DFT results

Task: estimate the PBEsol on rescaled r2SCAN geometries result for the Co_Cu-N_i pair in Cu (space group #225) (108-atom host supercell) (remark: not checked against measurements; the functionals find different magnetic states; only an order of magnitude, with no vibrational entropy).
Answer: base-10 logarithm of the mass-action constant for pair formation at 100 °C (dilute solution, concentrations per host atom) 11.2 and base-10 logarithm of the mass-action constant for pair formation at 400 °C (dilute solution, concentrations per host atom) 6.6